DFT results

Q: What does hybrid DFT (HSE06) give for a (110) slab of protactinium chloride PaCl4 in I41/amd (11.7 Å film)?
A: The magnetic moment is 0.20 μB/atom.

Task: estimate the DFT (r2SCAN) result for RbCsH2Br2Cl2 in C2 (remark: doubtful).
Answer: hole conductivity effective mass (directional harmonic mean) 1.530 m₀

Task: estimate the DFT (r2SCAN) result for Au substituting for Pd in Ta3Pd2 in I4/mmm (25% Au).
Answer: unit-cell edge length a 3.307 Å, c 15.46 Å, doped-site bond distance d_avg, averaged over the 14 nearest neighbours 2.976 Å and atomic volume change ΔΩ/Ω_0 1.328 %

Task: estimate the r2SCAN+rVV10 result for LaPSe in Pnma.
Answer: V/N 24.1 A^3/atom

Task: estimate the PET-OMat-S (machine-learned potential) result for Mg3CrN4 in Pmn21.
Answer: heat of formation -0.79 eV per atom

Q: What does DFT (LDA) give for Ti3Cu4Al2 intermetallic in P-3m1 (remark: doubtful: it includes the strain energy of another functional's geometry)?
A: The heat of formation is -0.24 eV per atom.

Task: estimate the PET-MAD-S 1.6 (machine-learned potential) result for a (10-10) slab of AuCu5 intermetallic in P-62m (11.7 Å film).
Answer: E_surf 1.65 J m⁻²

Q: What does DFT (r2SCAN) give for Mg_{Ag} (next to 6 Ag and 3 Se) in cesium silver selenide CsAg3Se2 in C2/m (1 in 18)?
A: The unit-cell edge length a is 16.77 Å, the lattice constant b is 4.453 Å, the c is 9.287 Å, the doped-site bond distance d_avg, averaged over the 9 nearest neighbours is 2.898 Å and the atomic volume change ΔΩ/Ω_0 is 1.427 %.

Q: What does PBEsol+D3(BJ) give for Bi_{Mg} in Cd3Mg2Se2Te3 in I-4m2 (1 in 6) (remark: doubtful: the moment doesn't fit the electron count, so bands are partly filled on this k-mesh)?
A: The computed largest spacing between adjacent energy levels near the Fermi level is 0.975 eV and the computed electronic gap between occupied and empty levels is 0.000 eV.

Q: What does DFT (r2SCAN) give for a (100) slab of H2V2O5 in C2/m (17.9 Å film)?
A: The density of states within about 0.2 eV of the Fermi energy is 0.334 states/eV per atom, the spin polarization ratio near the Fermi energy is 100 % and the highest spin magnetic moment among all atomic sites is 1.056 μ_B.

Q: What does r2SCAN+D3(BJ) give for CaPdCuZn intermetallic in R3m?
A: The density of states within about 0.2 eV of the Fermi energy is 0.382 states/eV per atom and the average Fermi velocity is 8.150 10⁵ m/s.

Q: What does hybrid DFT (HSE06) give for a (100) slab of lead oxide Pb3O4 in Pbam (17.0 Å film)?
A: The computed minimum direct band gap is 2.560 eV.

Task: estimate the DFT (r2SCAN) result for Mo10B5C in P2 (close pair).
Answer: density of states within about 0.4 eV of the Fermi energy 0.508 states/eV per atom

Q: What does PBEsol+DMFT give for the rubidium chromium selenide RbCrSe2 in R-3m?
A: The maximum dynamically screened moment of a d shell in the paramagnetic state is 3.277 μ_B and the largest instantaneous d-shell moment m_inst is 3.467 μ_B.

Task: estimate the DFT (LDA) result for Br substituting for S (site 3 of 4) in Hf3NbS8 in P-3m1 (1 in 24).
Answer: density of states within about 0.4 eV of the Fermi energy 0.329 states/eV per atom

Q: What does DFT (r2SCAN) give for SnPbSSe in P21/m?
A: The heat of formation is -0.54 eV per atom.